Computed values

crystal; space group; functional; remark; ΔE_f [eV atom⁻¹]
C1 O1 S1; R3m; r2SCAN+D3(BJ); -; -0.6
SnGe; Amm2; MS2; doubtful: it includes the strain energy of another functional's geometry; 0.1
Ba3 Bi2 Ni2 O12 Sr1; P-4m2; DFT (PBEsol); -; -1.7
SrMnSi; P4/nmm; DFT (r2SCAN); doubtful: it includes the strain energy of another functional's geometry; -0.3
Ag2 Ca3 In1; P4/mmm; PET-OMat-S (machine-learned potential); -; -0.4
In2B2PAs3; Cm; PET-OMat-S (machine-learned potential); -; 0.2
Hg2 Mg1 Te6 Zn3; Pmm2; SCAN; doubtful: it includes the strain energy of another functional's geometry; -0.4
Li7Ag2; P-31m; rSCAN; doubtful: it includes the strain energy of another functional's geometry; -0.1
Rh2NiCu2Al5; Cm; DFT (r2SCAN); -; -0.6
Mo1 Ni1 Si7 Ti3; Pmm2; DFT (r2SCAN); -; -0.1
Al1 Fe4 U1; F-43m; DFT (r2SCAN); doubtful; 0.0
Ir1 Mn1 Ru1 Ti1; P-43m; PET-OMat-S (machine-learned potential); -; -0.5
Ag1 Ba1 Hf1 Na1 S4; P-42c; optB88-vdW; doubtful: it includes the strain energy of another functional's geometry; -1.7
Mg3 S4 Te2 Zn3; P3m1; DFT (PBEsol); -; -0.8
Cr2 Ga2 Lu1; I4/mmm; MACE-MPA-0 (machine-learned potential); -; -0.1
Ag1 Al1 O4 Ti1; I-4; DFT (PBEsol); -; -2.3
Hf2 S1 Se5 Sn1; P3m1; rev-vdW-DF2; -; -1.1
Co1 Nb5 Pt1 Ru5; Imm2; DFT (PBEsol); -; -0.2
Ca1 Pb4 S5; I4/m; DFT (LDA); doubtful: it includes the strain energy of another functional's geometry; -0.9
Cd1 Ga1 Sb1 Se1; R3m; rSCAN; doubtful: it includes the strain energy of another functional's geometry; -0.5
Cu1 O2 Sr1; Cmmm; DFT (PBEsol); -; -1.6
Sn2 V1; Fddd; DFT (PBEsol); -; -0.1
Hg1 Sc2 Zr1; P4/mmm; SevenNet-l3i5 (machine-learned potential); -; -0.2
Al6 Co1 Cu3; P3m1; hybrid DFT (HSE06); doubtful: it includes the strain energy of another functional's geometry; -0.3
Pb3 S1 Se3 Sn1; I4mm; BLYP; -; -0.6
PbMgSSe; P2/m; DFT (r2SCAN); -; -0.9
Au1 K1 Se1; Cmcm; BEEF-vdW; -; -0.8
Fe6 Pd1 Pt1; Fm-3m; DFT (PBEsol); -; 0.0
Ba2 Cl2 Cu1 O2; I4/mmm; DFT (PBEsol); doubtful: it includes the strain energy of another functional's geometry; -2.1
Pb4CdS3Se2; R3m; DFT (LDA); doubtful: it includes the strain energy of another functional's geometry; -0.5
Hf4 S8 Te2 Zr1; C2/m; rev-vdW-DF2; -; -1.5
Al1 La2 Ni1 O6; R-3; DFT (r2SCAN); -; -3.0